| Compound | System | Theory | Remark | Adsorbate-induced VL shift vs. the surface before adsorption [eV] |
|---|---|---|---|---|
| hydroxylated monoclinic ZrO2(-111), with 4.5 bridging OH per nm² | intact adsorbed ClF3, coverage 0.75 per nm² | r2SCAN on r2SCAN+rVV10 geometries | at best metastable, as a reacted form is lower | 0.72 |
| (101) face of alpha-cristobalite SiO₂ with 2.4 O-bound trimethylsilyl groups and 2.4 OH groups per square nanometre | intact adsorbed butanal, surface coverage 0.61 nm⁻² | r2SCAN on r2SCAN+rVV10 geometries | one of several forms of this termination; at best metastable, as a reacted form is lower | -0.23 |